DFT results

r²SCAN run on BiMgNaO₄ in I4̄, no. 82, pressurized to 20 GPa finished: volume = 11.3 Å³ per atom
PBEsol run on Bi₂ScNaO₆ in R3, no. 146, +3% (0001) biaxial strain finished: volume = 14.4 Å³ per atom
PET-OMAD-S (machine-learned potential) run on Hg2ZnSe3 in Cm finished: volume = 26.6 Å³ per atom
SevenNet-l3i5 (machine-learned potential) run on CrY₂N in R3̄m, no. 166, +1.5% (0001) biaxial strain finished: volume = 20.6 Å³ per atom